formula; space group; system; theory; remark; result
titanium tantalum zinc carbide Ti3TaZn2C2; P3m1; -; PBEsol; -; compression modulus 145 GPa
Cs-Rb-Bi compound Cs3Rb3Bi2; P3m1; +1.6% biaxial strain in (0001), no Poisson relaxation; HSE06; -; theoretical energy band gap 0.25 eV
Ni10SnSiSe4; Cmmm; -; rev-vdW-DF2; -; cell volume per atom 14.8 A^3/atom
K3Cd2F7; I4/mmm; on the lattice of K3Zn2F7; DD-RSH-CAM; -; theoretical energy band gap 9.19 eV
zinc-blende CdO; -; -; TPSS; doubtful: it includes the strain energy of another functional's geometry; energy relative to wurtzite 14.18 meV per atom
zinc gold antimonide ZnAuSb; P63mc; ε_biax = +1.5% in the (0001) plane; rMS-RPBEl; -; near-Fermi-level density of states (DOS, window half-width ≈ 0.2 eV) 0.335 states/eV per atom
Mn-Au compound Mn5Au; P-62m; -; optB88-vdW; -; "near-Fermi-level density of states (DOS, window half-width ≈ 0.2 eV) 1.984 states/eV per atom; spin polarization near the Fermi level -11.25 %; largest single-site spin moment (m_max) 3.256 μ_B"
Fe-Pd-Ni compound Fe3Pd2Ni; Imma; -; PET-OMat-S (machine-learned potential); -; compression modulus 152 GPa
Be2Zn3S3Te2; R3m; -; MACE-MPA-0 (machine-learned potential); -; enthalpy of formation -0.57 eV/atom
Mo2V2STe7; P3m1; uniaxial [0001] strain of -0.5%; r2SCAN+D3(BJ); -; theoretical energy band gap 0.00 eV
hafnium vanadium nitride Hf3VN; Pm-3m; cell parameters taken from Hf3TaN; PBEsol+DMFT; -; theoretical energy band gap 0.00 eV
yttrium silicide YSi3; I4/mmm; -; HSE06; -; cell volume per atom 17.5 A^3/atom
Ag-Cu-Co-Sn compound AgCuCoSn; Pmmm; -; HSE06; -; softest optical mode frequency at q = 0 (negative if unstable) 73.85 1/cm
CrOCl; -; sheet, +0.5% uniaxial strain in its plane, at right angles to a shortest lattice vector; PBEsol; -; theoretical energy band gap 0.65 eV
Na6O2ClBr; Cmmm; -; r2SCAN; -; "crystal density 2.604 g/cm3; average nearest-neighbor distance 2.423 Å; a-axis length 8.994 Å; cell parameter along the b axis 9.007 Å; lattice parameter c 4.492 Å; average of the 2 shortest interatomic distances from the Na site 2.250 Å"
Zr-Ni-Ga compound ZrNiGa; P63/mmc; -; optB88-vdW; -; enthalpy of formation -0.58 eV/atom